First-principles data

Task: estimate the DD-PBE0 on HSE06 geometries result for a beryllium-vacancy complex (v_C–Be_C) in diamond (C) (charge -3, spin 1/2, about Cs symmetry, nucleus: C with 3 C at 1.49 to 1.52 Å, 2.68 Å from the atom with the most spin).
Answer: isotropic ¹³C hyperfine coupling a -8.41 MHz, axial ¹³C hyperfine coupling b (A∥ = a + 2b) -0.44 MHz and net spin on the atom (in its Voronoi cell) 0.002 electrons